Calculated properties

HfO2(001) (monoclinic, hydroxylated, bridging OH at 7.6 nm⁻²), surface Hf atom (bonded to 6 O, and to O of the adsorbate; 1.1 Å below the adsorbate-free surface's top heavy atom) beside intact adsorbed iPrOH, adsorbed at a surface density of 0.95 × 10¹⁴ per cm² by HSE06 ΔSCF on r2SCAN+rVV10 geometries (remark: its lab check passed, but had no case like this; its calibration, in a metal, may not carry over; less sure for a transition metal in a compound) → Hf 4f7/2 binding energy (referenced to the vacuum level of the adsorbate-free surface, calibrated to one measured line) 21.44 eV